Crystal; Case; Theory; Remark; pre-reaction complex (PRC) formation energy from the free gas molecule and the empty glass host [eV]
amorphous SiO2; reaction Si-O + HF → Si-F + H-O of one molecule with one Si-O bond, at one 1.62 Å bond picked for a low transition state, with the attacked Si bonded to 4 O, and the leaving O to 2 Si at an angle of 128° to the bond; rev-vdW-DF2 on r2SCAN+rVV10 geometries; "not checked against measurements; a learned potential made the glass"; -0.35
a-SiCN:H (39 at.% H, Si₃₆N₂₂C₂₈H₅₄); reaction Si-H + H2S → Si-SH + H2 of one molecule with one Si-H bond, at one 1.49 Å bond picked as typical, with the attacked Si bonded to H at 1.49, N at 1.73, N at 1.78 and C at 1.95 Å, and the leaving H to 1 Si; rev-vdW-DF2 on r2SCAN+rVV10 geometries; "not checked against measurements; the glass is a bond-switching model"; -0.47
SiBCN (amorphous, 8 at% H, model formula Si₂₈B₂₄N₅₄C₈H₁₀); reaction B-N + H2 → B-H + H-N of one molecule with one B-N bond, at one 1.44 Å bond picked for a low product, with the attacked B bonded to 2 N and 1 C, and the leaving N to 1 H and 2 B at angles of 104° and 114° to the bond; r2SCAN+rVV10; "not checked against measurements; the glass is a bond-switching model; this glass's gap and easiest reactions may be those of defects"; 0.04
Si₃₀C₁₀O₅₅H₃₀ model of organosilicate glass (SiCOH) with a methyl-to-silicon ratio of 1:3; reaction Si-O + HF → Si-F + H-O of one molecule with one Si-O bond, at one 1.61 Å bond picked as typical, with the attacked Si bonded to 4 O, and the leaving O to 2 Si at an angle of 132° to the bond; rev-vdW-DF2 on r2SCAN+rVV10 geometries; "not checked against measurements; the glass is a bond-switching model"; -0.39
hydrogenated amorphous silicon carbide (SiC:H) with 42% H (modelled as Si40C44H60); reaction Si-CH3 + H2 → Si-H + CH4 of one molecule with one Si-CH3 bond, at one 1.88 Å bond picked for a low transition state and for a low product, with the attacked Si bonded to 2 C and 2 Si, and the leaving C to 3 H and 1 Si at angles of 108°, 109° and 114° to the bond; r2SCAN on r2SCAN+rVV10 geometries; "not checked against measurements; the glass is a bond-switching model"; 0.62
Si₂₂C₂₂O₃₃H₆₆ model of organosilicate glass (SiCOH) with a methyl-to-silicon ratio of 1; reaction Si-O + HCl → Si-Cl + H-O of one molecule with one Si-O bond, at one 1.63 Å bond picked as typical, with the attacked Si bonded to 3 O and 1 C, and the leaving O to 2 Si at an angle of 133° to the bond; PBE0-D3(BJ) on r2SCAN+rVV10 geometries; "not checked against measurements; the glass is a bond-switching model"; -0.01
borophosphosilicate glass with three B and two P to 14 Si (modelled as Si28B6P4O75); reaction Si-O + H2 → Si-H + H-O of one molecule with one Si-O bond, at one 1.62 Å bond picked as typical, with the attacked Si bonded to 4 O, and the leaving O to 2 Si at an angle of 143° to the bond; rev-vdW-DF2 on r2SCAN+rVV10 geometries; "not checked against measurements; the glass is a bond-switching model"; 0.04
porous methylated silica glass (SiCOH) containing two CH3 groups per three Si (modeled by Si₂₇C₁₈O₄₅H₅₄); reaction Si-O + NH3 → Si-NH2 + H-O of one molecule with one Si-O bond, at one 1.62 Å bond picked as typical, with the attacked Si bonded to 3 O and 1 C, and the leaving O to 2 Si at an angle of 141° to the bond; rev-vdW-DF2 on r2SCAN+rVV10 geometries; "not checked against measurements; the glass is a bond-switching model"; -0.27
P-doped silica glass (PSG, atomic P/Si = 1/8, Si₃₂P₄O₇₄ supercell); reaction P=O + NH3 → P(NH2)-OH of one molecule with one P=O bond, at one 1.45 Å bond picked for a low transition state, with the attacked P bonded to 4 O, and the double bond's O to 1 P; rev-vdW-DF2 on r2SCAN+rVV10 geometries; "not checked against measurements; the glass is a bond-switching model; other bonds change too"; -0.42
HfSiO₄ in the amorphous state; reaction Hf-O + H2O → Hf-OH + H-O of one molecule with one Hf-O bond, at one 2.1 Å bond picked for a low transition state, with the attacked Hf bonded to 5 O, and the leaving O to 3 Hf at angles of 97° and 108° to the bond; PBE0-D3(BJ) on r2SCAN+rVV10 geometries; "not checked against measurements; a learned potential made the glass; the search is unsure in glasses with a metal"; -1.12
FSG dielectric (SiOF) with [F] = 7 at.% (Si₃₆F₈O₆₈); reaction Si-F + HCl → Si-Cl + HF of one molecule with one Si-F bond, at one 1.58 Å bond picked as typical, with the attacked Si bonded to F at 1.58, O at 1.60, O at 1.60 and O at 1.62 Å, and the leaving F to 1 Si; PBE0-D3(BJ) on r2SCAN+rVV10 geometries; "not checked against measurements; the glass is a bond-switching model"; -0.43
SiOₓ (amorphous, x = 1.5, cell formula Si₄₄O₆₆); reaction Si-Si + HF → Si-F + H-Si of one molecule with one Si-Si bond, at one 2.34 Å bond picked as typical, with the attacked Si bonded to 2 O and 2 Si, and the leaving Si to 4 Si at angles of 96°, 97° and 104° to the bond; PBE0-D3(BJ) on r2SCAN+rVV10 geometries; "not checked against measurements; the glass is a bond-switching model"; 0.01